Computed values

Calculations on ZrO2 in the polar orthorhombic Pca2_1 structure doped with Sn at 6.25% of cation sites and containing uncompensated O vacancies at 1.56% of O sites (stress-free boundary conditions, one quasirandom Zr30Sn2O63 simulation cell, whole-cell polarization switching that swaps polar and spacer layers) with r²SCAN+rVV10 yield a volume per cation site (TS) of 34.14 Å3 and a theoretical band gap (at the transition state) of 2.89 eV. Calculations on centrosymmetric orthorhombic (Pbcn) HfO2 with Al dopants on 6.25% of the metal sites and dopant-compensating vacancies on 1.56% of the O sites (polar-phase (111) in-plane lattice, ε∥ = +3%, this phase in its lowest-energy epitaxial orientation, single quasirandom Hf30Al2O63 supercell) with r²SCAN+rVV10 yield a V per cation of 35.69 Å3 and a mean of the two in-plane normal stresses (positive in tension) of 3.5 GPa. Calculations on polar orthorhombic (Pca21) Hf0.5Zr0.5O2 with La on 6.25% of the cation sites and compensating vacancies on 1.56% of the O sites ((111) film at +1% biaxial strain, one quasi-random Hf15Zr15La2O63 cell, uniform polarization reversal through the tetragonal structure) with r²SCAN+rVV10 (remark: the tetragonal structure is no minimum here, so the path may pass by others) yield a volume per cation site (TS) of 34.41 Å3 and a theoretical band gap (at the transition state) of 3.82 eV. With r²SCAN+rVV10, we obtain for wz-GaN with a cation-site Lu concentration of 8.33% (film orientation (0001), -3% biaxial strain, Ga44Lu4N48 simulation cell, one quasi-random structure) a V per cation of 22.42 Å3, a ratio of lattice constants c/a of 1.698, a mean u parameter of 0.3696 and a mean of the two in-plane normal stresses (positive in tension) of -13.1 GPa. With r²SCAN+rVV10, we obtain for Zn/Si co-substituted AlN in the layered hexagonal phase, kept flat, with cation-site fractions of 8.33% and 8.33%, respectively (-1% biaxial strain relative to the wurtzite phase's (0001) plane, one Al40Zn4Si4N48 SQS cell) a V per cation of 18.54 Å3, a ratio of lattice constants c/a of 1.481 and a mean of the two in-plane normal stresses (positive in tension) of -38.8 GPa. Calculations on layered hexagonal (held flat) GaN (clamped to the wurtzite phase's (0001) plane at -1% biaxial strain) with r²SCAN+rVV10 yield a V per cation of 22.13 Å3, a ratio of lattice constants c/a of 1.643 and a mean of the two in-plane normal stresses (positive in tension) of -25.9 GPa. With r²SCAN+rVV10, we obtain for m-phase ZrO2 (P21/c) with a germanium content of 6.25% of all cations (polar-phase (111) in-plane lattice, ε∥ = -1%, this phase in its lowest-energy epitaxial orientation, single quasirandom Zr30Ge2O64 supercell) (remark: the monoclinic phase is strongly distorted) a V per cation of 34.95 Å3 and a mean of the two in-plane normal stresses (positive in tension) of 1.0 GPa. Calculations on Hf0.5Zr0.5O2 with the monoclinic P21/c structure, Ba acceptors on 3.12% of the cation sublattice, O-site vacancies (1.56%) providing charge compensation (polar-phase (111) in-plane lattice, ε∥ = +3%, this phase in its lowest-energy epitaxial orientation, single quasirandom Zr16Hf15BaO63 supercell) with r²SCAN+rVV10 yield a V per cation of 34.31 Å3 and a mean of the two in-plane normal stresses (positive in tension) of 0.7 GPa. With r²SCAN+rVV10, we obtain for tetragonal (P42/nmc) Hf0.5Zr0.5O2:Mg with Mg at a cation-site fraction of 3.12% and compensating V_O at an O-site fraction of 1.56% (polar-phase (111) in-plane lattice, ε∥ = -3%, this phase in its lowest-energy epitaxial orientation, single quasirandom Zr16Hf15MgO63 supercell) (remark: the tetragonal cell is distorted, and is tetragonal only on average) a V per cation of 33.94 Å3 and a mean of the two in-plane normal stresses (positive in tension) of -0.5 GPa. Calculations on Ca-Si co-doped wurtzite GaN with 12.5% Ca and 12.5% Si on the cation sites (unstressed, disorder represented by a single Ga36Ca6Si6N48 quasirandom cell) with r²SCAN+rVV10 yield a V per cation of 23.36 Å3, a ratio of lattice constants c/a of 1.616 and a mean u parameter of 0.3789. With r²SCAN+rVV10, we obtain for polar o-ZrO2 with 6.25% of the cations replaced by Y and 1.56% of the O sites left vacant as compensation (polar-phase (111) in-plane lattice, ε∥ = -2%, this phase in its lowest-energy epitaxial orientation, single quasirandom Zr30Y2O63 supercell) a V per cation of 33.55 Å3 and a mean of the two in-plane normal stresses (positive in tension) of -7.5 GPa. With r²SCAN+rVV10, we obtain for tetragonal (P42/nmc) Hf0.5Zr0.5O2 with Si on 6.25% of the cation sites (clamped to the polar phase's (111) plane at +3% biaxial strain, in its own lowest orientation, one quasi-random Hf15Zr15Si2O64 cell) (remark: the tetragonal cell is distorted, and is tetragonal only on average) a V per cation of 34.09 Å3 and a mean of the two in-plane normal stresses (positive in tension) of 4.5 GPa. Calculations on hexagonal wurtzite AlN ((0001) film, +2% biaxial strain, homogeneous polarization switching via the h-BN-like structure) with r²SCAN+rVV10 yield a volume per cation site (TS) of 18.62 Å3, an axial ratio c/a of the saddle-point configuration of 1.356 and a theoretical band gap (at the transition state) of 4.21 eV. Calculations on Pca2₁ HfO2 ((101) layer, -1% biaxial strain, lowest polarization-inversion path found with no constraint on the path, 32 formula units) with r²SCAN+rVV10 yield a volume per cation site (TS) of 32.55 Å3 and a theoretical band gap (at the transition state) of 5.01 eV. With r²SCAN+rVV10, we obtain for wurtzite ZnO with Sr on 25% of the cation sites (stress-free, one quasi-random Zn36Sr12O48 cell, lowest unconstrained path found for polarization reversal in 48 formula units) a volume per cation site (TS) of 27.27 Å3, an axial ratio c/a of the saddle-point configuration of 1.588 and a theoretical band gap (at the transition state) of 1.68 eV. With r²SCAN+rVV10, we obtain for cation–anion codoped Pca2₁ Hf0.5Zr0.5O2 (Sc on 6.25% of cation sites, F on 3.12% of anion sites) (σ = 0, Hf15Zr15Sc2O62F2 SQS (one configuration), homogeneous P reversal through Pbcm, O anions traversing the metal planes) a volume per cation site (TS) of 32.75 Å3 and a theoretical band gap (at the transition state) of 4.67 eV.